Calculated properties

DFT-PBEsol predicts that KInGa2 in Fm-3m has a G_VRH of 10.58 GPa, a Young's modulus (Voigt–Reuss–Hill average) of 28.67 GPa, a stiffness matrix element C11 of 50.26 GPa, a stiffness matrix element C12 of 24.27 GPa, a stiffness matrix element C44 of 9.22 GPa and a highest Γ-point phonon frequency of the simulation cell of 182.6 cm-1. rSCAN gives the (11-20) surface of Li2ZnSi3 in P3m1 (8.1 Å film) a work function φ of 4.23 eV. DFT-PBE gives a (100) slab of E-phase TiNiSi (12.2 Å film) a work function φ of 4.74 eV. PBE+D3(BJ) gives Se-site Cl (site 3 of 3) in InGa3Se3S in #156 (8.33% Cl) an a-axis length of 3.801 Å, a unit-cell edge length c of 16.01 Å, a ⟨dNN⟩ (dopant site, 3-fold coordination) of 2.607 Å and a ΔV_atom/V_atom of 0.285 %. DFT-r2SCAN predicts that a (010) slab of Ta2TiVC4 in #12 (6.1 Å film) has a calculated bandgap of 0.00 eV. DFT-PBEsol predicts that a (10-10)-oriented film of AuCuSb2 (about 11 Å thick, with Pb for the outermost Sb) has a DOS within ~0.2 eV of EF of 0.312 states/eV per atom. WC predicts that the neutral Ge vacancy in Ti2SiGe in #12 (under +2.4% of biaxial strain in the (001) plane (on the ordered crystal's own axes), 36-atom cell) has a DOS within ~0.4 eV of EF of 0.694 states/eV per atom. PET-MAD-S 1.6 (machine-learned potential) gives InGaAlPAs2 in #9 an E_form of -0.49 eV/atom.